AlGa3N4 (P3m1, trigonal), C at the N position (C_N) (site 4 of 4), 1-in-16 replacement by r2SCAN -> unit cell dimension a 3.163 Å, c-axis lattice parameter 10.35 Å, average nearest-neighbor distance at the 4-coordinate dopant site 1.958 Å, relative change in volume per atom 0.702 %
(11-20)-oriented MgCdTe2 surface (P3m1, trigonal), slab thickness = 4.6 Å by PBEsol -> mean nearest-neighbour distance 2.729 Å, slab thickness between the outermost nuclei 2.783 Å, shortest interatomic contact 2.726 Å
calcium magnesium silicide, (010) film, with a thickness of about 9 Å by PBEsol -> electron affinity (EA) 3.05 eV
zabuyelite (lithium carbonate), neutral Li monovacancy (V_Li), 36-atom supercell by PBE -> total spin moment m_s of the cell 1 μ_B, maximum site-projected spin moment 0.126 μ_B
YNb6Sn6 (P6/mmm, hexagonal) by PBEsol (remark: doubtful: it includes the strain energy of another functional's geometry) -> enthalpy of formation -0.38 eV atom⁻¹
Re2AlB2 (Cmmm), neutral C interstitial, 25-atom cell, from the pure elements by PET-OMAD-S (machine-learned potential) -> energy of formation 2.98 eV
HfZr (P-3m1, trigonal) by PBEsol (remark: doubtful) -> cell volume per atom 21.8 Å3/atom
SnSiO4 (P-42_1m, tetragonal), neutral Si monovacancy (V_Si), 24-atom supercell by PBEsol+D3 -> total spin moment m_s of the cell 3.969 μ_B, maximum site-projected spin moment 0.575 μ_B
Cd2I3Cl (R-3m), neutral Cd interstitial, 24-atom cell by r²SCAN+D3(BJ) -> maximum host-atom displacement Δr_max 0.250 Å
(010)-oriented Al6P4SbAs surface (Cm, monoclinic), slab thickness = 17.9 Å by LDA (remark: doubtful: it includes the strain energy of another functional's geometry) -> surface energy 1.11 J/m²
Sr2HfZrO6 (C2/m, monoclinic) by HSE06 (remark: doubtful: it includes the strain energy of another functional's geometry) -> formation energy referenced to the Imma phases of SrHfO3 and SrZrO3 0.154 meV atom⁻¹
Ga2SeS (P-3m1, trigonal), sheet, 2L by vdW-DF-C09 -> calculated bandgap 1.79 eV